r²SCAN+SOC predicts that NbTa2W3 (P-3m1) has a ΔHf of -0.1 eV/atom. optB88-vdW gives CdIn2Se2Te2 (C2) a ΔHf of -0.4 eV/atom. PBEsol predicts that Hg4SSe3 (Pm) has a ΔHf of -0.2 eV/atom. r2SCAN gives Ca2Sn3 (Immm) a ΔHf of -0.5 eV/atom. SCAN+rVV10 predicts that Hf3ZrBi2P2 (P3m1) has a ΔHf of -1.0 eV/atom. MACE-MPA-0 (machine-learned potential) predicts that Zr3Mn3Co3Si2Ge (Imm2) has a ΔHf of -0.3 eV/atom. r2SCAN gives Ga2Al5Sb7 (R3m) a ΔHf of -0.3 eV/atom. rev-vdW-DF2 predicts that BaSrSn2N4 (I-4) has a ΔHf of -0.4 eV/atom. vdW-DF3-opt2 predicts that GaAl6As7 (R3m) has a ΔHf of -0.5 eV/atom. MACE-MPA-0 (machine-learned potential) gives Na2Cu2HfTe4 (C2/m) a ΔHf of -0.6 eV/atom. N12 predicts that IrAuCu2 (R3m) has a ΔHf of 0.1 eV/atom. PBEsol predicts that YNi2Ga2C (P4/mmm) has a ΔHf of -0.4 eV/atom.